Calculated properties

Compound; Symmetry; Case; Functional; Remark; Result
trigonal Al₂WO₆(101̄0) slab; P3̄1m; top layer AlO₂, then WO₂; DFT-r2SCAN; -; surface energy 1.78 J/m²
trigonal Mo₂Se₃S; P3m1; rhenium replacing molybdenum (ReMo), Wyckoff position 1b at (1/3, 2/3, 0.49), growth conditions that minimize the defect formation energy; r2SCAN+rVV10 with HSE06 band edges; further charges may be stable; formation energy with Fermi level in mid gap 0.47 eV
trigonal LiCaYBr₆; P3̄1c; hydrogen in an interstitial position (Hᵢ); DFT-HSE06; -; "transition level above valence band (+1/-1) 3.00 eV; transition level below conduction band (+1/-1) 2.21 eV"
Cu2MgGeTe4; I-42m; Zn on Cu's site; r2SCAN+rVV10 with HSE06 band edges; -; "transition level above valence band (+1/0) 0.85 eV; transition level below conduction band (+1/0) 0.03 eV"
monoclinic Sr₆Sc₂Al₄O₁₅(100) slab; C2; top layer O, then O and Al, from the bulk band edges; DFT-r2SCAN; -; electron affinity 1.92 eV
monoclinic RbBS₃; P2₁/c; boron vacancy (VB); DFT-HSE06; further charges may be stable; "transition level above valence band (+1/0) 0.89 eV; transition level below conduction band (+1/0) 2.58 eV; transition level above valence band (0/-1) 0.97 eV; transition level below conduction band (0/-1) 2.50 eV; transition level above valence band (-1/-3) 2.59 eV; transition level below conduction band (-1/-3) 0.88 eV"
tetragonal ScTiN₂(110) slab; P4/mmm; top layer ScTiN₂, then ScTiN₂; DFT-r2SCAN; -; "outer atoms move out from slab middle (Ti) -0.20 Å; outer atoms move out from slab middle (N) -0.02 Å; outer atoms move out from slab middle (Sc) 0.02 Å"
monoclinic HfO₂; -; silicon–tungsten defect pair (SiHf–WHf); DFT-r2SCAN; -; "binding energy (positive if they attract) (Si_Hf(+1) + W_Hf(+2) → Si_Hf–W_Hf(+3)) 0.30 eV; binding energy (positive if they attract) (Si_Hf(0) + W_Hf(+2) → Si_Hf–W_Hf(+2)) 0.78 eV; binding energy (positive if they attract) (Si_Hf(0) + W_Hf(+1) → Si_Hf–W_Hf(+1)) 0.43 eV; binding energy (positive if they attract) (Si_Hf(0) + W_Hf(0) → Si_Hf–W_Hf(0)) 0.06 eV; binding energy (positive if they attract) (Si_Hf(-1) + W_Hf(0) → Si_Hf–W_Hf(-1)) 0.04 eV; binding energy (positive if they attract) (Si_Hf(-1) + W_Hf(-1) → Si_Hf–W_Hf(-2)) 0.05 eV"